Calculated properties

Compound; Theory; Remark; Result
tetragonal Ag2BaGeS4(110)/trigonal Te(10-10) stack; r2SCAN+rVV10; -; "work of separation 0.47 J/m²; shortest distance across 2.72 Å; interface dipole 0.30 eV"
CaFe2O4-type SrIn2O4(100)/trigonal Pd3P2S8(0001) stack; r2SCAN+rVV10; -; "work of separation 0.30 J/m²; shortest distance across 1.93 Å; interface dipole -1.82 eV"
cubic SrTl(100)/zinc-blende ZnTe(100) stack; r2SCAN+rVV10; this method failed a lab check: work of separation; work of separation 1.21 J/m²
rock-salt NdSb(100)/cubic ScAl3(100) stack; r2SCAN+rVV10; -; "work of separation 1.41 J/m²; shortest distance across 2.84 Å; contact potential -0.44 eV"
cubic GaSb(110)/tetragonal AlInAs2(100) [zincblende (110)] stack; r2SCAN+rVV10; -; "work of separation 1.58 J/m²; shortest distance across 2.45 Å; interface dipole -0.09 eV"
rock-salt ErAs(100)/L12 ScRh3(100) stack; r2SCAN+rVV10; -; "work of separation 3.92 J/m²; shortest distance across 2.55 Å; contact potential -0.86 eV"
orthorhombic TiGe2(010)/cubic KCl(110) stack; r2SCAN+rVV10; this method failed a lab check: work of separation; work of separation 0.42 J/m²
Ia-3 Y2O3(110) on F-43m GaSb(110); r2SCAN+rVV10; -; "work of separation 0.56 J/m²; shortest distance across 1.88 Å; interface dipole -1.36 eV"
Bi(0001) on top of W2C(111); r2SCAN+rVV10; -; "work of separation 1.94 J/m²; work of adhesion (at most twice the metal's surface energy) 0.62 J/m²; contact angle 0 degrees; spacing 1.39 Å"
C15 YPt2(100)/olivine-type BeAl2O4(101) stack; r2SCAN+rVV10; this method failed a lab check: work of separation; work of separation 2.26 J/m²
zinc-blende ZnTe(100)/tetragonal Sr2ZnN2(001) stack; r2SCAN+rVV10; -; "work of separation 1.03 J/m²; shortest distance across 1.90 Å; interface dipole 2.79 eV"
trigonal Sb2Te(0001)/orthorhombic Sr3GeO(010) stack; r2SCAN+rVV10; this method failed a lab check: work of separation; work of separation 1.00 J/m²
α-Pa(110)/rhombohedral Zr3O(0001) stack; r2SCAN+rVV10; -; "work of separation 3.75 J/m²; shortest distance across 3.16 Å; contact potential -0.80 eV"
bcc Nb(110)/tetragonal Ga2AsP(100) [zincblende (110)] stack; r2SCAN+rVV10; this method failed a lab check: work of separation; work of separation 2.72 J/m²
F-43m CuI(110) on Pnma Sr3GeO(100); r2SCAN+rVV10; -; "work of separation 1.25 J/m²; shortest distance across 2.21 Å; interface dipole 1.39 eV"
rhombohedral ZnTiO3(10-14)/monoclinic Cu2GeS3(010) stack; r2SCAN+rVV10; -; "work of separation 0.98 J/m²; shortest distance across 1.83 Å; interface dipole -0.69 eV"
tetragonal CaO2(001)/tetragonal Ga2AsP(100) [zincblende (110)] stack; r2SCAN+rVV10; -; "work of separation 1.12 J/m²; shortest distance across 1.58 Å; interface dipole -0.67 eV"
half-Heusler TmNiSb(100)/tetragonal AgLaOS(001) stack; r2SCAN+rVV10; -; "work of separation 1.78 J/m²; shortest distance across 2.22 Å; interface dipole -0.09 eV"
Fm-3m BaO(100) on Pnma Sb2S3(100); r2SCAN+rVV10; -; "work of separation 0.34 J/m²; shortest distance across 3.38 Å; interface dipole -0.96 eV"
Na(110) on top of Ta-ended Ta2N(0001); r2SCAN+rVV10; -; "work of separation 1.63 J/m²; work of adhesion (at most twice the metal's surface energy) 0.53 J/m²; contact angle 0 degrees; spacing 2.82 Å"
rhombohedral RbLuS2(10-14)/rhombohedral BaTiF6(01-12) stack; r2SCAN+rVV10; -; "work of separation 0.69 J/m²; shortest distance across 2.10 Å; interface dipole -0.19 eV"
tetragonal BaTiO3(110)/rhombohedral Ge4As2Te7(0001) stack; r2SCAN+rVV10; -; "work of separation 0.34 J/m²; shortest distance across 2.87 Å; interface dipole -0.15 eV"
R-3c Fe2O3(0001) on F-43m CdSe(111)A; r2SCAN+rVV10; -; "work of separation 1.03 J/m²; shortest distance across 2.32 Å; interface dipole -0.37 eV"
F-43m ZnS(100) on R-3 La4Ti3O12(10-14); r2SCAN+rVV10; -; "work of separation 1.03 J/m²; shortest distance across 1.99 Å; interface dipole 1.92 eV"
B2 VTc(111)/rhombohedral Ca2PI(0001) stack; r2SCAN+rVV10; this method failed a lab check: work of separation; work of separation 0.90 J/m²
P4/nmm NdSF(001) on I-4 Cu2ZnSnSe4(100); r2SCAN+rVV10; -; "work of separation 0.43 J/m²; shortest distance across 3.13 Å; interface dipole 0.60 eV"
Pt(001) on BeAl2O4(101) (olivine structure); r2SCAN+rVV10; this method failed a lab check: a work of adhesion's change between two substrates; "work of separation 1.69 J/m²; work of adhesion (at most twice the metal's surface energy) 1.69 J/m²; contact angle 109 degrees"
tetragonal MgSiAs2(110)/tetragonal Si3Ge(210) [diamond structure (310)] stack; r2SCAN+rVV10; -; "work of separation 1.78 J/m²; shortest distance across 2.38 Å; interface dipole -0.31 eV"
Al(001) on RuO2(100) (rutile structure); r2SCAN+rVV10; this method failed its lab check; "work of separation 4.76 J/m²; work of adhesion (at most twice the metal's surface energy) 2.39 J/m²; contact angle 0 degrees"
rhombohedral Ba2NF(10-14)/orthorhombic SrHfO3(101) stack; r2SCAN+rVV10; -; "work of separation 2.62 J/m²; shortest distance across 2.07 Å; interface dipole -1.49 eV"
Fm-3m Mg2Ge(110) on F-43m NbRuSb(110); r2SCAN+rVV10; -; "work of separation 2.53 J/m²; shortest distance across 2.67 Å; interface dipole -0.34 eV"
tetragonal CoSn2(110)/triclinic HfZrO4(110) [baddeleyite (110)] stack; r2SCAN+rVV10; this method failed a lab check: work of separation; work of separation 0.97 J/m²